Computed values

[DFT-r2SCAN] BiCuO3 (space group P21/c): isochoric specific heat capacity (298 K) = 0.307 kJ/(kg K)
[DFT-r2SCAN] RbBS3 (space group P21/c), temperature: 600 K: κL = 0.58 W/(m K), lattice thermal conductivity κ_pure of isotopically pure material = 0.59 W/(m K), lattice thermal conductivity including grain-boundary scattering (100 nm grains) = 0.55 W/(m K), lattice contribution to the thermal diffusivity = 0.35 mm²/s, volumetric specific heat at constant volume = 1.63 MJ/(m³ K), heat-capacity-weighted mean anharmonic linewidth relative to frequency (%) = 7.7
[r2SCAN + spin-orbit coupling] MgBe2P2 (space group P-3m1) (remark: The undoped crystal's own electrons and holes change the coefficient by 10 μV/K or more up to 10¹⁸ per cm³ at 900 K, and the second set's often at heavier doping and lower temperature too. Those values hang on the gap, and on giving electrons and holes the same relaxation time. r2SCAN usually makes a gap too narrow. HSE06 gives these bands a gap of 1.26 eV): σ/τ (undoped, 600 K) = 0.00020 ×10¹⁸ per Ω m s, σ/τ (undoped, 900 K) = 0.012 ×10¹⁸ per Ω m s
[HSE06 + spin-orbit coupling] CuScTiS4 (space group Imma): intrinsic carrier concentration at room temperature = 1.1e+16 cm^-3, intrinsic carrier concentration at 600 K = 9.4e+17 cm^-3, intrinsic carrier concentration at 900 K = 6.7e+18 cm^-3
[DFT-r2SCAN] LiSr2NH2 (space group Pnma): mean vibrational wavenumber of the Li sublattice = 356 1/cm, mean vibrational wavenumber of the Sr sublattice = 125 1/cm, mean vibrational wavenumber of the N sublattice = 351 1/cm, mean vibrational wavenumber of the H sublattice = 693 1/cm
[DFT-r2SCAN] fcc LaH3: ΔEf = -0.68 eV/atom
[HSE06 + spin-orbit coupling] Li3N (space group P6/mmm), holes: maximum power factor per unit relaxation time (PF/τ) at room temperature = 14 ×10¹⁰ W/(m K² s), maximum power factor per unit relaxation time (PF/τ) at 600 K = 41 ×10¹⁰ W/(m K² s), maximum power factor per unit relaxation time (PF/τ) at 900 K = 70 ×10¹⁰ W/(m K² s)
[DFT-r2SCAN] Ag3AsS4 (space group Pmn21): upper limit of the phonon spectrum = 396 1/cm, highest zone-center longitudinal optical phonon frequency = 393 1/cm, arithmetic mean of the phonon frequencies = 169 1/cm, first-moment Debye temperature = 325 K, width of the widest forbidden frequency range between phonon bands = 85 1/cm, ZPE = 31.5 meV per atom
[DFT-r2SCAN] La3MnGaS7 (space group P63), temperature: 300 K: heat-carrier mean free path (median) = 58 nm, median phonon group velocity (heat-carrying modes) = 2.4 km/s, median heat-carrier lifetime = 17 ps
[r2SCAN + spin-orbit coupling] BaBi2O4 (space group C2/m), hole transport: absolute Seebeck coefficient S(T = 300 K) at doping level N = 1e+18 cm⁻³ = 676 uV/K, absolute Seebeck coefficient S(T = 300 K) at doping level N = 1e+19 cm⁻³ = 478 uV/K, absolute Seebeck coefficient S(T = 300 K) at doping level N = 1e+20 cm⁻³ = 286 uV/K, absolute Seebeck coefficient S(T = 300 K) at doping level N = 1e+21 cm⁻³ = 119 uV/K
[r2SCAN+rVV10] As2TeSe2 (space group C2/m), temperature: 300 K: κL = 1.4 W/(m K), lattice thermal conductivity κ_pure of isotopically pure material = 1.4 W/(m K), lattice thermal conductivity including grain-boundary scattering (100 nm grains) = 1.2 W/(m K), lattice contribution to the thermal diffusivity = 0.91 mm²/s, volumetric specific heat at constant volume = 1.53 MJ/(m³ K), heat-capacity-weighted mean anharmonic linewidth relative to frequency (%) = 5.0
[DFT-r2SCAN] LaMgCuP2 (space group P3m1), at 300 K: κL = 2.1 W/(m K), lattice thermal conductivity κ_pure of isotopically pure material = 2.1 W/(m K), lattice thermal conductivity including grain-boundary scattering (100 nm grains) = 1.7 W/(m K), lattice contribution to the thermal diffusivity = 1.1 mm²/s, volumetric specific heat at constant volume = 1.84 MJ/(m³ K), heat-capacity-weighted mean anharmonic linewidth relative to frequency (%) = 3.4
[r2SCAN+U] Na2UO2(BO3) (space group Cmcm): net magnetic moment μ = 0.00 Bohr magnetons per atom
[HSE06 + spin-orbit coupling] anti-K2NiF4-type Ca4P2O, n-type conduction: absolute Seebeck coefficient S(T = 300 K) at doping level N = 1e+18 cm⁻³ = -368 uV/K, absolute Seebeck coefficient S(T = 300 K) at doping level N = 1e+19 cm⁻³ = -180 uV/K, absolute Seebeck coefficient S(T = 300 K) at doping level N = 1e+20 cm⁻³ = -55 uV/K
[HSE06 + spin-orbit coupling] HgCd2SeS2 (space group Cmc21), hole transport: maximum PF/τ at room temperature with a Seebeck coefficient of at least 100 μV/K in magnitude = 6.2 ×10¹⁰ W/(m K² s)
[DFT-r2SCAN] Na6WO6 (space group R-3), temperature: 600 K: 50% quantile of the κL-weighted phonon frequency distribution for a 100 nm grain size = 72 1/cm, 90% quantile of the κL-weighted phonon frequency distribution for a 100 nm grain size = 257 1/cm